According to r2SCAN+rVV10, the (10-1) surface plane of monoclinic ScV3O9 (C2/c) has an ionisation energy of 8.24 eV.
According to r2SCAN+U, the (110) surface plane of tetragonal NaMnInF6 (P4_2nm) has an ionisation energy of 6.82 eV.
At the r2SCAN level, the (100) surface plane of orthorhombic La2MgO4 (Cmce) shows an ionisation energy of 5.50 eV.
According to r2SCAN, the (0001) surface of Ba3Ir2O9 (P63/mmc) has an ionisation energy of 4.82 eV.
At the r2SCAN level, the (100) surface of K2Hf3O6(O2) (C2/m) shows an ionisation energy of 3.27 eV.
According to r2SCAN, the (001) surface plane of monoclinic K2Ti2O5 (C2/m) has an ionisation energy of 5.31 eV.
At the r2SCAN+rVV10 level, the (110) surface plane of tetragonal WOCl4 (I4) shows an ionisation energy of 8.04 eV.
At the r2SCAN level, the (010) surface plane of orthorhombic GaAlO3 (Pna2_1) shows an ionisation energy of 7.29 eV.
At the r2SCAN+U level, the (100) surface plane of tetragonal MgNi3O4 (I4/mmm) shows an ionisation energy of 5.13 eV.
According to r2SCAN+rVV10, the (100) surface plane of monoclinic CsW(O2)F5 (C2) has an ionisation energy of 7.44 eV.
According to r2SCAN, the (010) surface of Sr2PbTiO6 (P21/c) has an ionisation energy of 6.32 eV.
At the r2SCAN level, the (110) surface plane of cubic La3In5O12 (Ia-3d) shows an ionisation energy of 5.81 eV.